Compound; Symmetry; System; Theory; Remark; Result
α-quartz germanium oxide; -; complex formed by oxygen-site fluorine and hydrogen at an interstitial site (F_O–H_i), most stable geometry for each charge state; DD-r²SCAN; not checked against measurements; "lowest eigenvalue of the elastic dipole tensor in charge state 0 (positive for lattice expansion) -1.9 eV; middle principal value of the elastic dipole tensor P_ij at q = 0 (positive = expands the crystal) 2.4 eV; largest eigenvalue of the defect force-dipole tensor at charge 0 (positive when the defect expands the lattice) 10.6 eV"
In-Ga-Zn oxide (amorphous, 1:1:4 metal atomic ratio); -; "O atom (neighbours Ga at 1.85 Å (which has 3 O), Ga at 1.90 Å (4 O), In at 2.14 Å (5 O); 2.93 Å from the defect) at an O vacancy holding one H (charge -1; as H on metal; the missing O was bonded to 1 Ga and 3 Zn; nearest metals Ga at 1.7 Å, Zn at 2.0 Å, Zn at 2.5 Å, Zn at 2.6 Å and Zn at 3.3 Å)"; HSE06 ΔSCF on r²SCAN geometries; "not checked against measurements; a learned potential made the glass; it may ionize in a larger cell; metals trap two of the electrons, and in HSE06 such forms are almost never as stable as charge +1; includes a lasting rearrangement of the glass; without the cell's charged background, about 0.2 eV higher per unit of positive charge"; ΔBE(O 1s) relative to the O mean in the defect-free film -0.21 eV
wurtzite aluminum nitride; -; complex formed by nitrogen-site oxygen and aluminum-site zinc (O_N–Zn_Al), most stable geometry for each charge state; DD-r²SCAN; not checked against measurements; "relaxation volume ΔV_rel of the +1 charge state, Fermi energy at the valence band edge 2.9 Å³; relaxation volume ΔV_rel of the +1 charge state, Fermi energy at the conduction band edge 9.9 Å³; dΔE_f/dε for (001) in-plane biaxial strain (positive in tension), q = +1, ε_F = 0 at the VBM -14 meV/%; rate of change of the formation energy with uniaxial-stress tensile strain along [100], q = +1, Fermi energy at the valence band edge, lowest value over orientations -8 meV/%; maximum strain derivative of the defect formation energy over orientations, uniaxial tension along [100], charge state +1, Fermi level at the VBM -3 meV/%"
m-HfO2 (-111) slab in vacuum (P21/c, 6 cation layers); -; bare, doped with 1 N for O and 1 F for O per 44 Å² cell, dopants in the outermost cation layer; r²SCAN+rVV10; not checked against measurements; "solution energy (taking up HF and NH3 and giving off H2O) 0.969 eV per N; vacuum-level offset of the doped film minus that of the undoped film (dopant-side face relative to the opposite face) -0.45 eV"
4H-silicon carbide; P6_3mc; complex formed by silicon-site magnesium and oxygen at an interstitial site (Mg_Si–O_i), 4H polytype, charge -2, C1 symmetry, local vibrational mode: the 2nd highest of 2 found about its light atoms, mostly of atoms other than the defect's O; r²SCAN; -; "harmonic vibrational wavenumber 1099 cm^-1; harmonic wavenumber after ¹⁶O → ¹⁸O isotopic substitution of the defect's oxygen 1095 cm^-1; harmonic vibrational frequency with carbon-13 substituted for carbon-12 at a neighbouring site 1.41 Å from the defect's oxygen atom 1067 cm^-1"
H_i in a-In-Ga-Zn-O (In:Ga:Zn = 2:2:1); -; N = 168 atoms, sample 4, E_F − E_CBM = 0, with respect to ½H2; r²SCAN; "a learned potential made the glass; the activation energy is too high, to judge by measurements"; formation energy of the most stable site plus percolation barrier for migration, charge +1 0.18 eV
the gas-phase dissociative electron attachment e⁻ + AgCp → Ag + Cp⁻; -; -; r²SCAN-D4//ωB97X-D3(BJ); not checked against measurements; thermochemical reaction threshold ΔE(0 K) -0.23 eV
bare β-Si3N4(0001); -; "band of the N-C stretch of CH3 bonded to N (mixed with the C-C stretch of CH3 bonded to C; skeletal bend at Si bonded to four N; the lower in wavenumber of 2 such; one mode per cell) at the reacting site after the step Hf(NEtMe)4 → Hf(NEtMe)3* + NEtMe*, 1.5 nm² cell"; PBEsol; "not checked against measurements; the product may have lower forms"; per-cell infrared absorption intensity for light polarized normal to the surface 9.6 km/mol
Si0.5Ge0.5(100), with OH on each dimer's Si and H on its Ge, on alternate sides of the row; -; reaction O-H* + HfCl4 → O-HfCl3* + HCl (first ligand exchange), 1.22 nm² cell; transition-state theory on rev-vdW-DF2//r²SCAN+rVV10; "r2SCAN+rVV10 missed its lab check on barriers; one random arrangement of the alloy"; "log10 of the reaction rate per free site in s⁻¹ from the gas at 1 Torr and 300 °C 4.2; log10 of the reaction rate per free site in s⁻¹ from the gas at 1 Torr and 400 °C 3.7; log10 of the rate constant in s⁻¹ from the adsorbed state at 100 °C 5.5; log10 of the rate constant in s⁻¹ from the adsorbed state at 200 °C 7.0; log10 of the rate constant in s⁻¹ from the adsorbed state at 300 °C 8.0; log10 of the rate constant in s⁻¹ from the adsorbed state at 400 °C 8.7"
the aqueous equilibrium [RuOF4(H2O)] + HF ⇌ [RuOF4(HF)] + H2O; -; -; ωB97M-V/C-PCM//B3LYP-D4 with no outer waters; not checked against measurements, and ωB97M-V/SMD's mean absolute error on binding constants is 8.1 log units; decimal logarithm of the equilibrium constant K at 25 °C -9.6
otherwise clean Si0.75Ge0.25(001)-(2×1) coherently strained to Si (−1.0% strain); -; reaction Cl* + H* → HCl(g) (recombinative desorption) at the two atoms of one dimer (Si-Cl and Si-H), 2.36 nm² simulation cell; rev-vdW-DF2//r²SCAN+rVV10; "r2SCAN+rVV10 missed its lab check on barriers; a lower path may exist; no saddle was found; one random arrangement of the alloy"; E_a 2.58 eV
amorphous InGaZnO4; -; "O atom (bonded to 2 In and 1 Zn; 3.86 Å from the defect) at an O vacancy holding one H (charge -1; as H on metal; the missing O was bonded to 2 Ga and 1 Zn; nearest metals Zn at 1.6 Å, Ga at 1.8 Å, Ga at 1.9 Å, Zn at 3.2 Å and In at 3.3 Å)"; HSE06 on r²SCAN geometries; "such values missed their lab check; a learned potential made the glass; it may ionize in a larger cell; metals trap two of the electrons, and in HSE06 such forms are almost never as stable as charge +1"; ¹⁷O C_Q 4.20 MHz
phosphosilicate glass (P/Si molar ratio 0.125, simulated as Si32P4O74); -; reaction P-O + H2 → P-H + H-O of one molecule with one P-O bond, at one 1.55 Å bond picked for a low transition state, with the attacked P bonded to 4 O, and the leaving O to 1 P and 1 Si at an angle of 147° to the bond, before the molecule comes; r²SCAN+rVV10; the glass is a bond-switching model; "net Bader charge of the phosphorus atom under attack 3.77 e; partial charge (Bader) on the leaving O -1.60 e"
reaction Al(CH3CH(CH2)CH3)(Cp)* → Al(Cp)* + CH3CH(CH2)CH3* on Al-terminated RuAl(100); -; -; rev-vdW-DF2; this method puts whole depositions too far uphill; reaction energy for separately adsorbed reactants and products 0.47 eV
diamond cubic silicon; -; complex formed by iron at an interstitial site and hydrogen at an interstitial site (Fe_i–H_i), charge 0, spin 3/2, about Cs symmetry, nucleus: H with 1 Si at 1.58 Å, part of the defect, 3.47 Å from the atom with the most spin; DD-PBE0 on HSE06 geometries; -; "isotropic ¹H HFCC a_iso 9.40 MHz; electron–nuclear dipolar coupling A_dip of ¹H (A∥ = A_iso + 2A_dip) 1.50 MHz; local spin population from Voronoi analysis 0.022 electrons"
gaseous SiHCl2; -; name: dichlorosilyl radical; binary-encounter-Bethe (BEB) theory on Hartree-Fock orbitals with an ωB97M-V threshold; not checked against measurements; "k_iz (Maxwellian, T_e = 2 eV) 2.5e-16 m³/s; k_iz (Maxwellian, T_e = 3 eV) 2e-15 m³/s; k_iz (Maxwellian, T_e = 5 eV) 1.3e-14 m³/s; k_iz (Maxwellian, T_e = 10 eV) 6.8e-14 m³/s"